tetragonal Ta4CoP in P4/mcc, No. 124, H_i (q = 0), 24-atom supercell | hybrid DFT (HSE06) | density of states within about 0.4 eV of the Fermi level 0.421 states/eV per atom
rhombohedral MgHg3SeTe3 in R3m, No. 160 | PET-OMAD-S (machine-learned potential) | shear modulus (Hill average) 10.39 GPa | Young's modulus (Hill average) 28.76 GPa | elastic constant C11 59.92 GPa | elastic constant C12 34.83 GPa | elastic constant C13 29.75 GPa | elastic constant C33 63.60 GPa